Computed values

Formula  System  Functional  Remark  Result
chlorinated monoclinic-phase HfO₂(1̄11), 2.3 nm⁻² terminal Cl plus 6.9 nm⁻² bridging Cl  one impact of a neutral 15 eV Ar atom, incident along the normal, aimed at a point 0.1 Å from the highest atom, which is Cl, on a line that passes 0.07 Å from Cl 2.1 Å above the top and 0.70 Å from Hf 0.2 Å below the top, slab at 0 K  r2SCAN molecular dynamics  one trajectory, not a mean  Ar projectile depth at deepest penetration (from the topmost host atom, positive downward) -3.50 angstrom; closest approach d_min of the incident particle to any Cl atom 1.82 angstrom
uncovered TiN(100) substrate  one impact of a neutral 50 eV Ar atom, along the surface normal, aimed 0.1 Å off the outermost atom (N), line of flight 0.10 Å from N at the top and 0.10 Å from Ti 2.2 Å down from the top, substrate at 0 K  r2SCAN molecular dynamics  one trajectory, not a mean  Ar projectile depth at deepest penetration (from the topmost host atom, positive downward) 0.08 angstrom; closest approach d_min of the incident particle to any N atom 1.28 angstrom; closest approach d_min of the incident particle to any Ti atom 2.06 angstrom; maximum recoil energy of any Ti target atom 16.21 eV; maximum recoil energy of any N target atom 10.73 eV
β-Si₃N₄(0001) (clean, reconstructed surface)  one impact of a neutral 75 eV Ar atom, θ = 0°, aim point 0.1 Å from the topmost Si, impact parameter 0.10 Å to an Si 0.6 Å below the top and 1.66 Å to an N at the top, T = 0 K  r2SCAN molecular dynamics  the slab is thin for this impact; one trajectory, not a mean  Ar projectile depth at deepest penetration (from the topmost host atom, positive downward) -0.18 angstrom
initially clean buckled-dimer Si(100)-p(2×2) with 8.5 F atoms added per nm²  one impact of a neutral 25 eV Ar atom, normal incidence, aimed 0.1 Å from the highest Si atom, on a line passing 0.78 Å from an F 1.4 Å above the top and 0.10 Å from an Si at the top, slab at 0 K  r2SCAN molecular dynamics  one trajectory, not a mean  Ar projectile depth at deepest penetration (from the topmost host atom, positive downward) -1.28 angstrom; closest approach d_min of the incident particle to any F atom 1.63 angstrom; closest approach d_min of the incident particle to any Si atom 1.98 angstrom; maximum recoil energy of any Si target atom 3.72 eV; maximum recoil energy of any F target atom 13.19 eV
bare W(110)  one impact of a neutral 50 eV Ar atom, incident at 30° from the normal, on a line that passes 1.73 Å from W at the top and 0.96 Å from W at the top, slab at 0 K  r2SCAN molecular dynamics  one trajectory, not a mean  Ar projectile depth at deepest penetration (from the topmost host atom, positive downward) -0.61 angstrom; closest approach d_min of the incident particle to any W atom 1.44 angstrom; maximum recoil energy of any W target atom 14.54 eV
single-layer WSe₂  one impact of a neutral 25 eV Ar atom, normally incident, offset 0.1 Å from the centre of the widest interatomic gap at the top, straight-line path 1.81 Å from an outermost Se and 1.94 Å from a second outermost Se, Ts = 0 K  r2SCAN molecular dynamics  one trajectory, not a mean  Ar projectile depth at deepest penetration (from the topmost host atom, positive downward) 0.48 angstrom; closest approach d_min of the incident particle to any Se atom 2.00 angstrom; closest approach d_min of the incident particle to any W atom 2.30 angstrom; maximum recoil energy of any Se target atom 2.30 eV; maximum recoil energy of any W target atom 1.79 eV
Si0.5Ge0.5(100)-(2×1), with one Cl on each dimer atom  one impact of a neutral 50 eV Ar atom, incident along the normal, aimed at a point 0.1 Å from the highest atom, which is Cl, on a line that passes 0.10 Å from Cl 2.0 Å above the top and 0.75 Å from Ge at the top, slab at 0 K  r2SCAN molecular dynamics  the slab is thin for this impact; one trajectory, not a mean  Ar projectile depth at deepest penetration (from the topmost host atom, positive downward) -2.94 angstrom
α-cristobalite SiO2(101) with 4.9 single silanols per nm², after adding 4.9 HCl per nm²  one impact of a neutral 50 eV Ar atom, incident along the normal, aimed at a point 0.1 Å from the highest Si atom, on a line that passes 1.42 Å from Cl 2.3 Å above the top and 0.07 Å from H 0.8 Å above the top, slab at 0 K  r2SCAN molecular dynamics  one trajectory, not a mean  Ar projectile depth at deepest penetration (from the topmost host atom, positive downward) 0.09 angstrom; closest approach d_min of the incident particle to any Cl atom 1.80 angstrom; closest approach d_min of the incident particle to any H atom 1.50 angstrom; closest approach d_min of the incident particle to any O atom 1.60 angstrom; closest approach d_min of the incident particle to any Si atom 2.59 angstrom; maximum recoil energy of any Si target atom 10.36 eV